Calculated properties

Formula; Symmetry; Functional; Remark; Result
SnSi5C6; P3m1; PET-OMAD-S (machine-learned potential); -; "C44 119.9 GPa; Voigt-Reuss-Hill Poisson ratio ν_VRH 0.200; H_V (empirical estimate) 22.17 GPa; polycrystalline longitudinal sound velocity 9.788 km/s; shear sound speed (polycrystalline) 5.996 km/s; θ_D from elastic constants 880.2 K"
FrRb2Ag3Sb2; R-3m; PET-MAD-S 1.6 (machine-learned potential); -; "C44 12.14 GPa; Voigt-Reuss-Hill Poisson ratio ν_VRH 0.303; polycrystalline longitudinal sound velocity 2.338 km/s; shear sound speed (polycrystalline) 1.244 km/s; θ_D from elastic constants 125.7 K"
ZnAlBSe4; I-4; SevenNet-0 (machine-learned potential); -; "C44 29.97 GPa; Voigt-Reuss-Hill Poisson ratio ν_VRH 0.298; polycrystalline longitudinal sound velocity 4.071 km/s; shear sound speed (polycrystalline) 2.185 km/s; θ_D from elastic constants 256.9 K"
Sn6STe5; P-3m1; MACE-MPA-0 (machine-learned potential); -; "C44 32.37 GPa; Voigt-Reuss-Hill Poisson ratio ν_VRH 0.282; polycrystalline longitudinal sound velocity 3.314 km/s; shear sound speed (polycrystalline) 1.825 km/s; θ_D from elastic constants 192.1 K"
Y2IrAgC; P4/mmm; PET-OMat-S (machine-learned potential); -; "C44 37.31 GPa; Voigt-Reuss-Hill Poisson ratio ν_VRH 0.288; polycrystalline longitudinal sound velocity 4.742 km/s; shear sound speed (polycrystalline) 2.588 km/s; θ_D from elastic constants 319.0 K"
K4LiI5; R-3m; MACE-MPA-0 (machine-learned potential); -; "C44 8.24 GPa; Voigt-Reuss-Hill Poisson ratio ν_VRH 0.349; polycrystalline longitudinal sound velocity 2.462 km/s; shear sound speed (polycrystalline) 1.184 km/s; θ_D from elastic constants 114.0 K"
Hf5Hg; P4/mmm; MACE-MPA-0 (machine-learned potential); -; "C44 57.27 GPa; Voigt-Reuss-Hill Poisson ratio ν_VRH 0.339; polycrystalline longitudinal sound velocity 3.383 km/s; shear sound speed (polycrystalline) 1.670 km/s; θ_D from elastic constants 199.2 K"
Mg3ZnGe2O8; P-3m1; rigid-ion Morse (force field); -; "C44 52.83 GPa; Voigt-Reuss-Hill Poisson ratio ν_VRH 0.348; polycrystalline longitudinal sound velocity 6.006 km/s; shear sound speed (polycrystalline) 2.899 km/s; θ_D from elastic constants 432.3 K"
SnSi4C5; P3m1; PET-MAD-S 1.6 (machine-learned potential); -; "C44 122.5 GPa; Voigt-Reuss-Hill Poisson ratio ν_VRH 0.196; H_V (empirical estimate) 22.46 GPa; polycrystalline longitudinal sound velocity 9.669 km/s; shear sound speed (polycrystalline) 5.943 km/s; θ_D from elastic constants 865.7 K"
ordered TaW0.5Mo0.5; F-43m; r²SCAN; -; "C44 58.20 GPa; Voigt-Reuss-Hill Poisson ratio ν_VRH 0.369; polycrystalline longitudinal sound velocity 4.652 km/s; shear sound speed (polycrystalline) 2.117 km/s; θ_D from elastic constants 277.6 K"
VPd2Ni; P4/mmm; SevenNet-l3i5 (machine-learned potential); -; "C44 66.64 GPa; Voigt-Reuss-Hill Poisson ratio ν_VRH 0.378; polycrystalline longitudinal sound velocity 5.059 km/s; shear sound speed (polycrystalline) 2.239 km/s; θ_D from elastic constants 311.2 K"
ScMg3AlO6; R3m; MACE-MPA-0 (machine-learned potential); -; "C44 57.79 GPa; Voigt-Reuss-Hill Poisson ratio ν_VRH 0.322; polycrystalline longitudinal sound velocity 8.424 km/s; shear sound speed (polycrystalline) 4.315 km/s; θ_D from elastic constants 635.7 K"
CaBiPO6; P312; MACE-MPA-0 (machine-learned potential); -; "C44 39.16 GPa; Voigt-Reuss-Hill Poisson ratio ν_VRH 0.293; polycrystalline longitudinal sound velocity 5.636 km/s; shear sound speed (polycrystalline) 3.048 km/s; θ_D from elastic constants 433.4 K"
Ga6N2PAs3; P3m1; MACE-MPA-0 (machine-learned potential); -; "C44 32.43 GPa; Voigt-Reuss-Hill Poisson ratio ν_VRH 0.326; H_V (empirical estimate) 4.702 GPa; polycrystalline longitudinal sound velocity 4.858 km/s; shear sound speed (polycrystalline) 2.470 km/s; θ_D from elastic constants 308.6 K"
ScZrTi2As2; I4mm; MACE-MPA-0 (machine-learned potential); -; "C44 74.50 GPa; Voigt-Reuss-Hill Poisson ratio ν_VRH 0.278; polycrystalline longitudinal sound velocity 6.272 km/s; shear sound speed (polycrystalline) 3.480 km/s; θ_D from elastic constants 443.5 K"
SrPtGa2; R-3m; PET-OMat-S (machine-learned potential); -; "C44 25.22 GPa; Voigt-Reuss-Hill Poisson ratio ν_VRH 0.318; polycrystalline longitudinal sound velocity 3.540 km/s; shear sound speed (polycrystalline) 1.830 km/s; θ_D from elastic constants 215.3 K"
Al5PSb4; I-4; PET-OMAD-S (machine-learned potential); -; "C44 38.94 GPa; Voigt-Reuss-Hill Poisson ratio ν_VRH 0.275; H_V (empirical estimate) 4.516 GPa; polycrystalline longitudinal sound velocity 4.902 km/s; shear sound speed (polycrystalline) 2.732 km/s; θ_D from elastic constants 301.7 K"
MgAgP; P4/nmm; r²SCAN; -; "C44 39.96 GPa; Voigt-Reuss-Hill Poisson ratio ν_VRH 0.310; polycrystalline longitudinal sound velocity 5.154 km/s; shear sound speed (polycrystalline) 2.703 km/s; θ_D from elastic constants 345.9 K"
Ga6P5Sb; P3m1; GFN1-xTB (tight binding); -; "C44 26.34 GPa; Voigt-Reuss-Hill Poisson ratio ν_VRH 0.330; H_V (empirical estimate) 3.872 GPa; polycrystalline longitudinal sound velocity 4.970 km/s; shear sound speed (polycrystalline) 2.503 km/s; θ_D from elastic constants 291.7 K"
CaYB2O6; R-3; GGA-PBEsol; -; "C44 41.46 GPa; Voigt-Reuss-Hill Poisson ratio ν_VRH 0.330; polycrystalline longitudinal sound velocity 6.705 km/s; shear sound speed (polycrystalline) 3.377 km/s; θ_D from elastic constants 490.5 K"
KIBr2; P6_3/mmc; DFT-LDA; -; C44 -1.69 GPa
TaZrVN3; P3; PET-OMat-S (machine-learned potential); -; "C44 129.4 GPa; Voigt-Reuss-Hill Poisson ratio ν_VRH 0.272; polycrystalline longitudinal sound velocity 6.815 km/s; shear sound speed (polycrystalline) 3.813 km/s; θ_D from elastic constants 563.9 K"
In3AlSe6; R3; MACE-MPA-0 (machine-learned potential); -; "C44 8.13 GPa; Voigt-Reuss-Hill Poisson ratio ν_VRH 0.402; polycrystalline longitudinal sound velocity 3.634 km/s; shear sound speed (polycrystalline) 1.470 km/s; θ_D from elastic constants 169.5 K"
CoPt2Sn; P4/mmm; PET-OMat-S (machine-learned potential); not the ground state; "C44 71.19 GPa; Voigt-Reuss-Hill Poisson ratio ν_VRH 0.314; polycrystalline longitudinal sound velocity 4.132 km/s; shear sound speed (polycrystalline) 2.154 km/s; θ_D from elastic constants 287.4 K"
AuCu4In; P3m1; PET-OMAD-S (machine-learned potential); -; "C44 42.83 GPa; Voigt-Reuss-Hill Poisson ratio ν_VRH 0.383; polycrystalline longitudinal sound velocity 3.877 km/s; shear sound speed (polycrystalline) 1.689 km/s; θ_D from elastic constants 233.7 K"
Hf2Ti3Pt; R-3m; PET-OMAD-S (machine-learned potential); -; "C44 56.33 GPa; Voigt-Reuss-Hill Poisson ratio ν_VRH 0.359; polycrystalline longitudinal sound velocity 3.885 km/s; shear sound speed (polycrystalline) 1.824 km/s; θ_D from elastic constants 234.7 K"
CdHgZn2Se4; R3m; PET-MAD-S 1.6+D3(BJ) (machine-learned potential); -; "C44 16.77 GPa; Voigt-Reuss-Hill Poisson ratio ν_VRH 0.341; polycrystalline longitudinal sound velocity 3.619 km/s; shear sound speed (polycrystalline) 1.778 km/s; θ_D from elastic constants 202.0 K"
Ca2AuAl7; P4mm; PET-OMAD-S (machine-learned potential); -; "C44 32.83 GPa; Voigt-Reuss-Hill Poisson ratio ν_VRH 0.292; polycrystalline longitudinal sound velocity 5.242 km/s; shear sound speed (polycrystalline) 2.843 km/s; θ_D from elastic constants 346.6 K"
Ca3SSe2; P-3m1; MACE-MPA-0+D3(BJ) (machine-learned potential); -; "C44 45.18 GPa; Voigt-Reuss-Hill Poisson ratio ν_VRH 0.229; polycrystalline longitudinal sound velocity 5.495 km/s; shear sound speed (polycrystalline) 3.259 km/s; θ_D from elastic constants 369.9 K"
CsIF; I4/mmm; PET-MAD-S 1.6 (machine-learned potential); -; "C44 3.56 GPa; Voigt-Reuss-Hill Poisson ratio ν_VRH 0.337; polycrystalline longitudinal sound velocity 2.457 km/s; shear sound speed (polycrystalline) 1.218 km/s; θ_D from elastic constants 125.1 K"
Lu2In3Ga3N8; P3m1; PET-MAD-S 1.6 (machine-learned potential); -; "C44 42.81 GPa; Voigt-Reuss-Hill Poisson ratio ν_VRH 0.334; polycrystalline longitudinal sound velocity 5.454 km/s; shear sound speed (polycrystalline) 2.726 km/s; θ_D from elastic constants 375.9 K"
CdLaYAl; F-43m; HSE; -; "C44 51.99 GPa; Voigt-Reuss-Hill Poisson ratio ν_VRH 0.247; polycrystalline longitudinal sound velocity 4.272 km/s; shear sound speed (polycrystalline) 2.477 km/s; θ_D from elastic constants 272.4 K"